DFT results

Within PET-MAD-S 1.6 (machine-learned potential), a (1 0 0) slab of AuPb2Sn2 in Aea2, #41 (10.4 Å film) is found to have a surface energy per unit area of 0.4 J m⁻².